Task: estimate the r2SCAN+rVV10 result for boron atom replacing selenium in a free-standing 1T-PtSe2 monolayer (remark: such values missed their lab check).
Answer: transition level above valence band (+1/0) 0.04 eV, transition level below conduction band (+1/0) 1.54 eV, transition level relative to the vacuum level (+1/0) -5.91 eV, transition level above valence band (0/-1) 0.82 eV, transition level below conduction band (0/-1) 0.76 eV and transition level relative to the vacuum level (0/-1) -5.13 eV

Q: What does HSE06 on r2SCAN geometries give for an In atom (neighbours O at 2.11, 2.12, 2.14, 2.15 and 2.28 Å; nearest metal Ga at 3.15 Å; 4.41 Å from the defect) at an O vacancy (charge +1; the missing O was bonded to 1 In and 2 Ga; nearest metals Ga at 1.9 Å, Ga at 2.0 Å, In at 2.5 Å, In at 2.9 Å and Ga at 3.2 Å) in In-Ga-O in the amorphous phase (In:Ga at. ratio 1:1) (remark: a learned potential made the glass; it may ionize in a larger cell; this form is never the stable one in HSE06)?
A: The net s spin on the atom (in its PAW sphere) is 0.005 electrons, the net p spin on the atom (in its PAW sphere) is 0.002 electrons and the net d spin on the atom (in its PAW sphere) is 0.001 electrons.

Q: What does rev-vdW-DF2 give for the surface reaction CH3CH2CH* → CH3CH2C* + H* on the Si-terminated PtSi(011) surface (axes b < a < c)?
A: The C-H distance in the transition state (breaking bond) is 1.85 Å, the magnitude of the transition state's imaginary frequency (rigid slab) is 960 cm-1, the net Bader charge on the adsorbate in the transition state is -1.22 e and the zero-point correction to the forward barrier is -0.16 eV.

Task: estimate the r2SCAN result for the APB on (110) in aluminium arsenide [F-43m, cubic] (after in-plane rigid-body translation from the ideal structure, 3% tensile strain normal to the plane, including work against the constant stress).
Answer: expansion normal to the fault 0.113 Å